Computed values

At the r²SCANh level, Ra$_{3}$Si$_{2}$Te$_{2}$ (space group P2/c, no. 13) shows a volume of 44.4 Å³ per atom.